Crystal & Symmetry & Functional & Remark & Result \\
\hline
aluminum vanadium oxide AlVO4 & #13 & r2SCAN meta-GGA & without LO-TO splitting & highest-frequency Γ mode without LO–TO splitting 857 1/cm \\
ordered HgS0.25Te0.75 & #156 & PET-OMat-S (machine-learned potential) & - & incompressibility 36 GPa \\
ordered PbSe0.75Te0.25 & #65 & revM06 & - & volume 31 Å³ per atom \\
CdPb3Te3S & #47 & DFT (PBEsol) & - & incompressibility 49 GPa \\